Simulation summary

N atom at the [1-100]-axis symmetric tilt grain boundary on the (11-24) plane of hcp Ru, substituting for Ru 0.9 Å from the boundary plane, one solute atom per 0.65 nm²
functional: DFT-r2SCAN
remark: this method missed its lab check; the solute relaxes over 1 Å off that site
solute segregation energy, referenced to an interstitial site in bulk Ru (negative values favour segregation): -0.79 eV